Computed values

amorphous InGaZnO4 of low density (5.53 g/cm³), O atom (bonded to 2 In and 1 Zn at 1.91 to 2.08 Å), defect-free, quenched sample 2 / LAK on r2SCAN geometries (remark: such values missed their lab check; a learned potential made the glass) / ¹⁷O NMR quadrupolar coupling parameter C_Q 4.24 MHz